{"formula": "amorphous indium gallium oxide with an atomic In:Ga ratio of 1:1", "case": "O atom (bonded to 1 In and 3 Ga; 2.93 Å from the defect) at an O vacancy with one H 3.3 Å away (charge -1; as H on metal; the missing O was bonded to 1 In and 2 Ga; the metals nearest to the vacant site are In at 1.5 Å, Ga at 1.7 Å, Ga at 2.7 Å, Ga at 3.5 Å and In at 3.7 Å)", "xc": "DFT (r2SCAN)", "remark": "such values missed their lab check; a learned potential made the glass; metals trap two of the electrons, and in HSE06 such forms are almost never as stable as charge +1", "¹⁷O QCC (C_Q) [MHz]": 2.34, "η (EFG)": 0.68}
{"formula": "amorphous gallium zinc oxide with an atomic Ga:Zn ratio of 1:1", "case": "O atom (bonded to 1 Ga and 3 Zn; to 1 Ga and 2 Zn without the defect; 1.92 Å from the defect) at an O vacancy holding one H (charge -1; as H on metal; the missing O was bonded to 1 Ga and 3 Zn; nearest metals Zn at 1.7 Å, Zn at 1.9 Å, Ga at 2.2 Å, Zn at 2.6 Å and Ga at 3.2 Å)", "xc": "DFT (r2SCAN)", "remark": "such values missed their lab check; a learned potential made the glass; metals trap two of the electrons", "¹⁷O QCC (C_Q) [MHz]": -3.50, "η (EFG)": 0.42}
{"formula": "amorphous In-Ga-Zn-O (In:Ga:Zn = 3:2:1)", "case": "O atom (bonded to 3 In; to 2 In and 1 Ga without the defect; 1.71 Å from the defect) at an O vacancy (charge +2; the missing O was bonded to 3 In and 1 Zn; nearest metals In at 2.3 Å, In at 2.3 Å, Zn at 2.5 Å, In at 2.5 Å and Ga at 3.4 Å)", "xc": "LAK on r2SCAN geometries", "remark": "such values missed their lab check; a learned potential made the glass; includes a lasting rearrangement of the glass", "¹⁷O QCC (C_Q) [MHz]": 4.08}
{"formula": "amorphous In-Ga-Zn oxide (In:Ga:Zn = 2:1:2)", "case": "O atom (bonded to 3 In and 1 Zn; 2.74 Å from the defect) at interstitial H (charge -1; as H on metal; nearest metals Zn at 1.6 Å, Ga at 2.9 Å, In at 3.0 Å, Zn at 3.0 Å and In at 3.5 Å)", "xc": "DFT (r2SCAN)", "remark": "such values missed their lab check; a learned potential made the glass; usually not the lowest form at this charge", "¹⁷O QCC (C_Q) [MHz]": -2.73, "η (EFG)": 0.89}
{"formula": "amorphous indium gallium oxide with an atomic In:Ga ratio of 1:5", "case": "O atom (neighbours Ga at 1.81 Å (which has 4 O), Ga at 1.84 Å (4 O), Ga at 2.04 Å (3 O); 2.94 Å from the defect) at an O vacancy (charge 0; the missing O was bonded to 4 Ga; nearest metals Ga at 1.5 Å, Ga at 2.0 Å, Ga at 2.3 Å, Ga at 2.4 Å and Ga at 3.3 Å)", "xc": "HSE06 on r2SCAN geometries", "remark": "such values missed their lab check; a learned potential made the glass", "¹⁷O QCC (C_Q) [MHz]": 5.96, "η (EFG)": 0.74}
{"formula": "amorphous In-Ga-Zn-O (In:Ga:Zn = 3:1:1)", "case": "O atom (bonded to 2 In and 1 Zn; to 2 In and 2 Zn without the defect; 2.29 Å from the defect) at interstitial H (charge +1; as a hydroxyl; nearest metals Zn at 2.3 Å, Zn at 2.5 Å, In at 2.6 Å, In at 2.8 Å and In at 2.8 Å)", "xc": "HSE06 on r2SCAN geometries", "remark": "such values missed their lab check; a learned potential made the glass; includes a lasting rearrangement of the glass", "¹⁷O QCC (C_Q) [MHz]": -5.16}
{"formula": "amorphous In-Ga-Zn-O (In:Ga:Zn = 1:3:6)", "case": "O atom (bonded to 3 Zn; 3.21 Å from the defect) at an O vacancy holding two H (charge 0; as two H on metals; the missing O was bonded to 2 Ga and 1 Zn; nearest metals Ga at 1.8 Å, Ga at 1.9 Å, Zn at 2.5 Å, Ga at 2.6 Å and Zn at 3.2 Å)", "xc": "DFT (r2SCAN)", "remark": "such values missed their lab check; a learned potential made the glass", "¹⁷O QCC (C_Q) [MHz]": 4.16, "η (EFG)": 0.43}
{"formula": "reduced-density amorphous InGaZnO₄ (ρ = 4.75 g cm⁻³)", "case": "O atom (bonded to 1 In, 1 Ga and 2 Zn; 3.11 Å from the defect) at two interstitial H from a split H2 (charge 0; as one H on metal and a hydroxyl; the metals nearest to either H are In at 1.7 Å, Zn at 2.4 Å, Zn at 2.4 Å, In at 2.8 Å and Zn at 3.4 Å)", "xc": "DFT (r2SCAN)", "remark": "such values missed their lab check; a learned potential made the glass; the structure isn't a minimum in HSE06", "¹⁷O QCC (C_Q) [MHz]": -2.76, "η (EFG)": 0.53}
{"formula": "amorphous indium zinc oxide with an atomic In:Zn ratio of 1:2", "case": "O atom (bonded to 1 In and 3 Zn; 2.65 Å from the defect) at interstitial H (charge -1; as H on metal; nearest metals Zn at 1.7 Å, Zn at 1.7 Å, Zn at 2.6 Å, Zn at 2.7 Å and Zn at 2.9 Å)", "xc": "LAK on r2SCAN geometries", "remark": "such values missed their lab check; a learned potential made the glass; usually not the lowest form at this charge; includes a lasting rearrangement of the glass", "¹⁷O QCC (C_Q) [MHz]": -1.24}
{"formula": "amorphous In-Ga oxide (In:Ga = 1:2)", "case": "O atom (bonded to 3 In and 1 Ga at 1.98 to 2.24 Å), defect-free, quenched sample 6", "xc": "r2SCAN with semicore states", "remark": "such values missed their lab check; a learned potential made the glass", "¹⁷O QCC (C_Q) [MHz]": 3.51}
{"formula": "amorphous Ga-Zn oxide (Ga:Zn = 2:1)", "case": "O atom (bonded to 1 Ga and 2 Zn; 2.83 Å from the defect) at an O vacancy with one H 2.2 Å away (charge -1; as H on metal; the missing O was bonded to 2 Ga and 1 Zn; the metals nearest to the vacant site are Ga at 1.2 Å, Zn at 1.9 Å, Ga at 2.4 Å, Ga at 2.7 Å and Zn at 3.1 Å)", "xc": "DFT (r2SCAN)", "remark": "such values missed their lab check; a learned potential made the glass; metals trap two of the electrons", "¹⁷O QCC (C_Q) [MHz]": 5.55, "η (EFG)": 0.20}
{"formula": "amorphous In-Zn oxide (In:Zn = 2:1)", "case": "O atom (bonded to 1 In and 3 Zn at 1.94 to 2.23 Å), defect-free, quenched sample 6", "xc": "LAK on r2SCAN geometries", "remark": "such values missed their lab check; a learned potential made the glass", "¹⁷O QCC (C_Q) [MHz]": -2.16}
{"formula": "am-Ga₂O₃", "case": "O atom (bonded to 3 Ga; 3.77 Å from the defect) at interstitial H (charge -1; as a hydroxyl; nearest metals Ga at 2.4 Å, Ga at 2.4 Å, Ga at 2.5 Å, Ga at 3.0 Å and Ga at 3.2 Å)", "xc": "LAK on r2SCAN geometries", "remark": "such values missed their lab check; a learned potential made the glass; metals trap two of the electrons", "¹⁷O QCC (C_Q) [MHz]": 3.96}
{"formula": "amorphous In-Ga-Zn-O (In:Ga:Zn = 2:3:1)", "case": "O atom (bonded to 1 In and 2 Ga at 1.87 to 2.17 Å), defect-free, quenched sample 4", "xc": "LAK on r2SCAN geometries", "remark": "such values missed their lab check; a learned potential made the glass", "¹⁷O QCC (C_Q) [MHz]": 4.17}
{"formula": "amorphous In-Ga oxide (In:Ga = 2:1)", "case": "O atom (bonded to 3 In and 1 Ga at 2.02 to 2.28 Å), defect-free, quenched sample 7", "xc": "LAK on r2SCAN geometries", "remark": "such values missed their lab check; a learned potential made the glass", "¹⁷O QCC (C_Q) [MHz]": 1.84}
{"formula": "amorphous In-Ga-Zn-O (In:Ga:Zn = 4:1:1)", "case": "O atom (bonded to 2 In, 1 Ga and 1 Zn; 2.96 Å from the defect) at an O vacancy (charge 0; the missing O was bonded to 4 In; nearest metals In at 1.6 Å, In at 1.9 Å, In at 2.0 Å, In at 2.7 Å and In at 3.6 Å)", "xc": "LAK on r2SCAN geometries", "remark": "such values missed their lab check; a learned potential made the glass; the sign means little, as η is near 1", "¹⁷O QCC (C_Q) [MHz]": -1.95}